Calculated properties

1. RhAg (space group P4/mmm, tetragonal): rSCAN (remark: doubtful: it includes the strain energy of another functional's geometry) mixing energy relative to Rh and Ag in the Fm-3m structure 311.0 meV/atom